formula	symmetry	theory	volume [Å³ per atom]
tetragonal GaBP2	P-4m2, No. 115	r2SCAN	15.6